First-principles data

trigonal CaAg₂S₂(112̄0) (space group P3̄m1, No. 164), thickness t = 6.2 Å by HISS (remark: doubtful: it includes the strain energy of another functional's geometry) -> surface energy 0.68 J/m^2
orthorhombic NbWMo₂(100) (space group Immm, No. 71), thickness t = 11.1 Å by MS-B86bl (remark: doubtful: it includes the strain energy of another functional's geometry) -> surface energy 3.63 J/m^2
tetragonal ZrNb₂Mo(110) (space group P4/mmm, No. 123), thickness t = 9.1 Å by HSE03 (remark: doubtful: it includes the strain energy of another functional's geometry) -> surface energy 2.02 J/m^2
TaGe2 (space group P6222), (0001) surface, 6.7 Å film by DFT (r2SCAN) -> surface energy 1.93 J/m^2
orthorhombic Rh₄Ni(001) (space group Immm, No. 71), thickness t = 19.7 Å by DFT (PBEsol) -> surface energy 2.84 J/m^2
rhombohedral GaP (gallium phosphide) (space group R3̄m, No. 166), (0001) surface, thickness t = 6.4 Å by PET-MAD-S 1.6 (machine-learned potential) -> surface energy 0.94 J/m^2; vs experiment: GaP (F-43m): surface energy 2 J/m² (single crystal, (111) face, indentation bend fracture)
monoclinic ZrHgS₂(100) (space group C2/c, No. 15), thickness t = 15.5 Å by BLYP (remark: doubtful: it includes the strain energy of another functional's geometry) -> surface energy 0.33 J/m^2
tetragonal NiAgCu₅(100) (space group I4mm, No. 107), thickness t = 6.6 Å by hybrid DFT (HSE06) (remark: doubtful: it includes the strain energy of another functional's geometry) -> surface energy 1.38 J/m^2
Nb2W8Mo (space group C2/m), (001) surface, 13.7 Å film by hybrid DFT (HSE06) (remark: doubtful: it includes the strain energy of another functional's geometry) -> surface energy 3.96 J/m^2
Mg2Zr2Ti (space group I4/mmm), (110) surface, 6.4 Å film by EAM (force field) -> surface energy 1.21 J/m^2
tetragonal BaAg₂BSe₄(100) (space group I4̄2m, No. 121), thickness t = 17.0 Å by DFT (r2SCAN) -> surface energy 0.42 J/m^2
B2 GdCu(110), thickness t = 14.6 Å by DFT (r2SCAN) -> surface energy 1.02 J/m^2
rhombohedral KPtF₆ (potassium hexafluoroplatinate(V)) (space group R3̄, No. 148), (112̄0) surface, thickness t = 11.2 Å by DFT (r2SCAN) -> surface energy 0.14 J/m^2
tetragonal V₃Cr₂Ru(101) (space group P4/mmm, No. 123), thickness t = 11.0 Å by GAM (remark: doubtful: it includes the strain energy of another functional's geometry) -> surface energy 3.81 J/m^2
rhombohedral ScCu₄P₂(112̄0) (space group R3̄m, No. 166), thickness t = 9.8 Å by r²SCAN+rVV10 -> surface energy 1.48 J/m^2
rhombohedral Sc₂PBi(112̄0) (space group R3̄m, No. 166), thickness t = 7.6 Å by DFT (r2SCAN) -> surface energy 1.16 J/m^2
tetragonal Ru₄PdSi₅(110) (space group P4/mmm, No. 123), thickness t = 8.2 Å by DFT (r2SCAN) -> surface energy 1.38 J/m^2
rhombohedral YZnAsO(112̄0) (space group R3̄m, No. 166), thickness t = 9.8 Å by r²SCAN+D3(BJ)-ATM -> surface energy 1.04 J/m^2
orthorhombic ordered Zr₀.₄Ti₀.₆N(010) (space group Immm, No. 71), thickness t = 4.4 Å by PET-OMat-S (machine-learned potential) -> surface energy 1.15 J/m^2
tetragonal MoNi₂Al(110) (space group P4/mmm, No. 123), thickness t = 5.7 Å by r²SCAN+rVV10 (remark: doubtful: it includes the strain energy of another functional's geometry) -> surface energy 2.62 J/m^2
monoclinic TiNbAl₆(010) (space group C2/m, No. 12), thickness t = 9.5 Å by PET-OMat-S (machine-learned potential) -> surface energy 1.81 J/m^2
FrK2NbO4 (space group I-42m), (100) surface, 6.5 Å film by HISS (remark: doubtful: it includes the strain energy of another functional's geometry) -> surface energy 0.29 J/m^2
antiperovskite Sr₃GeO(001) (space group Pnma, No. 62), thickness t = 10.6 Å by DFT (r2SCAN) -> surface energy 0.64 J/m^2
tetragonal FeNiCu₂(110) (space group P4mm, No. 99), thickness t = 3.5 Å by DFT (PBEsol) -> surface energy 2.19 J/m^2
monoclinic GaTaO₄ (gallium tantalate) (space group C2/m, No. 12), (110) surface, thickness t = 3.6 Å by SCAN (remark: doubtful: it includes the strain energy of another functional's geometry) -> surface energy 0.82 J/m^2
tetragonal Mg₂Rh₃In(110) (space group P4/mmm, No. 123), thickness t = 6.6 Å by hybrid DFT (HSE06) (remark: doubtful: it includes the strain energy of another functional's geometry) -> surface energy 1.63 J/m^2
tetragonal La₄Ag₃Cu(110) (space group P4/mmm, No. 123), thickness t = 10.5 Å by DFT (PBEsol) -> surface energy 0.81 J/m^2
orthorhombic BaMgO₂(010) (space group Pnma, No. 62), thickness t = 8.7 Å by DFT (PBEsol) -> surface energy 1.19 J/m^2
tetragonal Np (neptunium) (space group P4/nmm, No. 129), (100) surface, thickness t = 11.4 Å by hybrid DFT (HSE06) (remark: doubtful: it includes the strain energy of another functional's geometry) -> surface energy 1.65 J/m^2
tetragonal Zn₂OS(110) (space group I4̄2d, No. 122), thickness t = 7.0 Å by r²SCAN+rVV10 -> surface energy 0.87 J/m^2
tetragonal Ta₂AlO₆(001) (space group P4₂/mnm, No. 136), thickness t = 13.4 Å by PET-OMat-S (machine-learned potential) -> surface energy 1.64 J/m^2
zincblende beryllium oxide(110), thickness t = 5.4 Å by DFT-LDA -> surface energy 1.85 J/m^2